Simulation summary

Within r²SCAN shifted to the HSE06 gap, Li4GeRuO6 (C2) is found to have a calculated onset above band gap of 0.04 eV, an onset of direct absorption at 10 per μm of 1.82 eV, a direct absorption at 589 nm of 17 per μm and an efficiency of an ideal solar cell 0.5 μm thick by direct absorption of 23.1 %.
Within r²SCAN, Sr2CaNi7B2 (R-3m, rhombohedral) is found to have a mean Bader basin volume (Sr) of 17.0 Å³, a mean Bader basin volume (Ca) of 11.8 Å³, a mean Bader basin volume (Ni) of 15.1 Å³ and a mean Bader basin volume (B) of 8.2 Å³.
Within r²SCAN, Zn2Pd3O8 (C2/m, monoclinic) is found to have a gap slope with pressure of 13.7 meV/GPa, a calculated gap slope with log volume of -1.95 eV, a calculated least direct gap slope with log volume of -1.62 eV and a hydrostatic bulk modulus of 142 GPa.
Within r²SCAN+rVV10, BaSr2I6 (C2/m) is found to have a quadrupole coupling size (Sr) of 12.3 MHz and a highest NQR line (Sr) of 2.06 MHz.
Within r²SCAN, LaIn(PO4)2 (P-3, trigonal) is found to have a formation energy of -2.7 eV/atom.
Sr2TbCu2GaO7 (Ima2, orthorhombic) was studied in HSE06 (remark: 4f levels left out), where its calculated least direct gap equals 3.46 eV.
HfZr2TaN4 (P2/m) was studied in r²SCAN, where its mean Bader charge (Hf) equals 2.11 e, its mean Bader charge (Zr) equals 1.89 e, its mean Bader charge (Ta) equals 1.99 e and its mean Bader charge (N) equals -1.97 e.
Within r²SCAN+rVV10, BaLa2S4 (Pnma, orthorhombic) is found to have a band centre from the valence band top (filled shells, S 3p) of -1.42 eV.
Ba2ZnIn (P4/mmm) was studied in r²SCAN, where its resistivity times mean free path along worst axis equals 33.6 ×10⁻¹⁶ Ω m².
LaCrTaO6 (P-31c, trigonal) was studied in r²SCAN+U, where its mean Bader basin volume (La) equals 19.1 Å³, its mean Bader basin volume (Cr) equals 6.7 Å³, its mean Bader basin volume (Ta) equals 9.0 Å³ and its mean Bader basin volume (O) equals 14.1 Å³.
Mg2Ir2In (P4/mbm, tetragonal) was studied in r²SCAN, where its absorption of a small sphere in water (400 to 700 nm) equals 17 μm²/μm³ and its absorption of a small sphere in water (700 to 1350 nm) equals 3.8 μm²/μm³.
Yb5Ru19P12 (P-62m, hexagonal) was studied in r²SCAN, where its mean Bader charge (Yb) equals 1.54 e, its mean Bader charge (Ru) equals -0.15 e and its mean Bader charge (P) equals -0.40 e.
Within r²SCAN+rVV10, Rb3AuCl6 (P21/c, monoclinic) is found to have a formation energy of -1.6 eV/atom.
Within r²SCAN+U, MgV5O12 (P1, triclinic) is found to have an effective density of valence states at 300 K of 3.5e+20 per cm³, a distance to the next valence band of its spin of 0.25 eV and a distance to the valence top of the other spin of 2.53 eV.
Mn3Rh5B2 (P4/mbm, tetragonal) was studied in r²SCAN, where its volume equals 13 Å³/atom.
Within r²SCAN, ErRhB4 (Pbam, orthorhombic) is found to have a states at the Fermi level per eV per atom of its element (Er 5d) of 0.24, a states at the Fermi level per eV per atom of its element (Rh 4d) of 0.46 and a states at the Fermi level per eV per atom of its element (B 2p) of 0.13.